{"formula": "Ba3Ti2O6", "sg": "#139", "xc": "r2SCAN+U", "width of hyperbolic range [eV]": 0.43, "mean interband ε2 from 800 to 2500 nm": 3.2}
{"formula": "Hf2ZrCo2Pd2As4", "sg": "#6", "xc": "r2SCAN", "bulk modulus [GPa]": 143}
{"formula": "MgRu2Ga2", "sg": "#127", "xc": "r2SCAN", "bulk modulus [GPa]": 165}
{"formula": "PdAg7", "sg": "#225", "xc": "r2SCAN", "mean Bader charge (Pd) [e]": -0.24, "mean Bader charge (Ag) [e]": 0.03}
{"formula": "SrNiPdGe2", "sg": "#119", "xc": "r2SCAN", "quadrupole coupling size (Ni) [MHz]": 0.419, "highest NQR line (Ni) [MHz]": 0.209, "field gradient Vzz (Pd) [×10²¹ V/m²]": 2.91, "field gradient's asymmetry (Pd)": 0.00, "quadrupole coupling size (Pd) [MHz]": 46.4, "highest NQR line (Pd) [MHz]": 13.9}
{"formula": "Ti4Ir2Zn3", "sg": "#12", "xc": "r2SCAN", "electrons per atom (filled shells, Ti 3d)": 3.0, "band centre from the Fermi level (filled shells, Ti 3d) [eV]": -2.10, "electrons per atom (filled shells, Ir 5d)": 8.0, "band centre from the Fermi level (filled shells, Ir 5d) [eV]": -3.56, "electrons per atom (filled shells, Zn 3d)": 9.9, "band centre from the Fermi level (filled shells, Zn 3d) [eV]": -7.54}
{"formula": "Ta3WS8", "sg": "Imm2", "xc": "r2SCAN+rVV10", "nearest neighbours (W–S) [Å]": 2.42, "nearest neighbours (Ta–S) [Å]": 2.45}
{"formula": "La2Pd3Zn4Ga", "sg": "#115", "xc": "r2SCAN", "electrons per atom (filled shells, La 5d)": 2.2, "band centre from the Fermi level (filled shells, La 5d) [eV]": -2.38, "electrons per atom (filled shells, La 4f)": 0.2, "band centre from the Fermi level (filled shells, La 4f) [eV]": -1.72, "electrons per atom (filled shells, Pd 4d)": 9.5, "band centre from the Fermi level (filled shells, Pd 4d) [eV]": -3.23}
{"formula": "LiMoO2(AsO4)", "sg": "#33", "measured": "density 4.35 g/cm³ (directly measured density)", "xc": "r2SCAN", "energy above hull [meV/atom]": 18, "cohesive energy [eV/atom]": 4.87, "density [g/cm³]": 4.43}
{"formula": "Ba2NF", "sg": "P-3m1", "xc": "r2SCAN shifted to the HSE06 gap", "calculated onset above band gap [eV]": 0.16, "onset of direct absorption at 10 per μm [eV]": 3.14, "direct absorption at 589 nm [per μm]": 0.00, "efficiency of an ideal solar cell 0.5 μm thick by direct absorption [%]": 8.8}
{"formula": "LiURuO6", "sg": "P-31c", "xc": "r2SCAN", "net moment [μB per atom]": 0.0}
{"formula": "CrNiIr2", "sg": "#47", "xc": "r2SCAN", "elastic constant (C44) [GPa]": 195, "elastic constant (C55) [GPa]": 115, "elastic constant (C66) [GPa]": 192}